Calculated properties

At the r²SCAN+D3(BJ) level, C15H30InN3O3S3 [P-1] (at 1.5 GPa) shows an atomic volume of 8.8 Å3/atom.